Compound	Symmetry	System	Theory	Remark	Result
I-adsorbed TiN(100) (θ = 2.8 I/nm², initially adsorbate-free surface)	-	reaction HI(g) → I(surface) + 1/2 H2(g), simulation cell with a 0.71 nm² cross-section parallel to the surface	rev-vdW-DF2//r²SCAN+rVV10	not checked against measurements	ΔEr averaged over coverage from 0 to this value -1.67 eV
AlOs	#221	free-standing 1.82 nm thick (111) film, atomic layers: 21, termination: Al on both faces	r²SCAN	-	separation of atomic planes 1 and 2 from the top after relaxation 0.780 Å; separation of atomic planes 2 and 3 from the top after relaxation 0.830 Å; separation of atomic planes 3 and 4 from the top after relaxation 0.935 Å
layered hexagonal (held flat) AlN with As on 4.17% of the anion sites	-	stress-free, Al48N46As2 cell	PBEsol	not checked against measurements	a 3.374 Å; lattice constant c 4.128 Å
the aqueous cleavage of the Ti-O bond of Ti(OH)3-OTi(OH)3 (a cluster model of TiO2) by OH⁻	-	1 further explicit water, etchant at 1 mol/L, hydrolysis	r²SCAN-D4/SMD//B3LYP-D4	this method missed its lab check; the change with temperature is unreliable; the metal has fewer neighbors than in many solids, so may react far more easily than its film; the metal may hold too few waters; with so few waters the barrier may be far off; ωB97M-V's barriers on metals are below measured ones; forms with a further bridge, which can be much lower, were left out	log10(k_Eyring/s⁻¹) per bond at 80 °C with 1 mol/L etchant 8.6